{"compound": "carbon-depositing step CCHCC* → CCHC* + C* on the (211) face of iridium", "method": "rev-vdW-DF2", "remark": "this method missed its lab check", "forward barrier Ea,fwd, referenced to the adsorbed reactant [eV]": 1.52}
{"compound": "carbon-depositing step CCHC(C)CHCHCC* → CCHCHC(C)CHC* + C* on the (0001) face of ruthenium", "method": "optB88-vdW//rev-vdW-DF2", "remark": "the same calculation in rev-vdW-DF2 missed its lab check", "forward barrier Ea,fwd, referenced to the adsorbed reactant [eV]": 0.92}
{"compound": "I loss from cyclic C(CH2CH3)(SiI2)CHCHCHCH* to cyclic C(CH2CH3)(SiI)CHCHCHCH* and adsorbed I on Si-terminated NiSi2(111)", "method": "rev-vdW-DF2", "remark": "this method missed its lab check", "forward barrier Ea,fwd, referenced to the adsorbed reactant [eV]": 0.43}
{"compound": "dissociation of adsorbed BCl3 into adsorbed BCl2 and Cl on Mo(321)", "method": "optB88-vdW//rev-vdW-DF2", "remark": "the same calculation in rev-vdW-DF2 missed its lab check; a reactant or product has no intact minimum", "forward barrier Ea,fwd, referenced to the adsorbed reactant [eV]": 0.03, "apparent activation energy relative to the gas-phase reactant [eV]": -2.30}